Within r2SCAN on HSE06 geometries, the V_Mg–Al_Mg complex in B1 magnesium oxide (charge +1, spin 1, about C2v symmetry, nucleus: Al with 6 O at 1.91 to 2.05 Å, part of the defect, 3.58 Å from the atom with the most spin) (remark: the isotropic part lacks core polarization) is found to have a ²⁷Al isotropic hyperfine coupling constant of -1.76 MHz and a ²⁷Al anisotropic hyperfine constant b (A∥ = a + 2b) of 0.18 MHz.

Within B3LYP-D4/C-PCM, H3PO4-mediated Si–N bond breaking with H3O⁺ participation in the Si(OH)3-NHSi(OH)3 cluster model of SiN_x in aqueous media (3 additional explicit water molecules, 1 M preassociated etchant, associative pathway) (remark: this method missed its lab check; ωB97M-V's Si-N barriers are far below those from measured etch rates) is found to have a ΔG(lower → upper point) at T = 25 °C using the barrier-determining pair from ωB97M-V of 31.8 kJ/mol.

the RC for gas-phase oxidative addition of HBr at Rh(Me-amd)(CO) (→ RhH(Me-amd)Br(CO)) (singlet; Me-amd: N,N'-dimethylacetamidinate) was studied in r2SCAN-D4//ωB97X-D3(BJ) (remark: not checked against measurements), where its ΔH_298 with respect to the isolated reactants equals -80.5 kJ/mol.

Within HSE06, Mg+Ta co-substituted Hf0.5Zr0.5O2 with the tetragonal P42/nmc structure (cation-site fractions: 3.12% Mg, 6.25% Ta) (fully relaxed Zr15Hf14Ta2MgO64 supercell, one special quasi-random structure) (remark: not checked against measurements; the tetragonal cell is distorted, and is tetragonal only on average) is found to have a shortest lattice parameter of the pseudocubic cell of 5.068 angstrom, an intermediate pseudocubic lattice parameter of 5.070 angstrom and a largest pseudocubic lattice parameter of 5.202 angstrom.

Within HSE06 on r2SCAN geometries, a Zn atom (bonded to 4 O; 3.54 Å from the defect) at an O vacancy (charge +2; the missing O was bonded to 2 In and 2 Zn; nearest metals In at 2.4 Å, In at 2.5 Å, Zn at 2.6 Å, Zn at 2.6 Å and Zn at 3.4 Å) in In-Zn-O in the amorphous phase (In:Zn at. ratio 1:5) (remark: such values missed their lab check; a learned potential made the glass) is found to have a ⁶⁷Zn quadrupolar coupling constant C_Q of -16.9 MHz.

An O atom (neighbours Zn at 1.87 Å (which has 4 O), Zn at 1.91 Å (4 O), Zn at 1.92 Å (4 O)) in amorphous In-Ga-Zn oxide (In:Ga:Zn = 1:3:6) (defect-free, quenched sample 7, 1 eV broadening, energy scale calibrated to ZnO's measured peak) was studied in r2SCAN with a full core hole (remark: not checked against measurements; a learned potential made the glass), where its maximum cross-section σ_max of the 1st of 6 O K-edge absorption peaks equals 0.79 Mb, its maximum cross-section σ_max of O K-edge absorption peak 2 of 6 equals 0.84 Mb, its O K-edge absorption cross section at the 3rd of 6 peaks equals 0.92 Mb, its absolute height of the 4th of 6 oxygen K-edge XAS peaks equals 0.51 Mb, its absolute height of the 5th of 6 oxygen K-edge XAS peaks equals 0.44 Mb and its absolute height of the 6th of 6 oxygen K-edge XAS peaks equals 0.45 Mb.

The reaction O-Al(NMe2)2* + H2O → O-Al(NMe2)(OH)* + HNMe2 (co-reactant's ligand exchange; following O-H* + Al(NMe2)3 → O-Al(NMe2)2* + HNMe2; the grafted Al is bonded to one O and one OH of the surface) on hydroxylated α-Al2O3(0001), with 15.3 bridging OH per nm² (1.37 nm² cell) was studied in r2SCAN+rVV10 (remark: this method missed its lab check on barriers), where its Ea, measured from an intermediate equals 0.33 eV, its TS energy relative to isolated reactants equals -0.41 eV, its activation barrier for the reverse reaction, starting from the adsorbed products equals 1.07 eV and its overall kinetic barrier (largest E_later − E_earlier over all pairs of states, counting desorption) equals 0.85 eV.

Within HSE06 on r2SCAN+rVV10 geometries, orthorhombic antipolar HfO2 (space group No. 61, Pbca) containing titanium on 12.5% of its cation sites (lattice-matched to the polar phase's (001) plane under 0% biaxial strain, own minimum-energy orientation, cation disorder from a single Hf28Ti4O64 SQS) (remark: not checked against measurements) is found to have a calculated band gap (counting any defect levels) of 4.57 eV.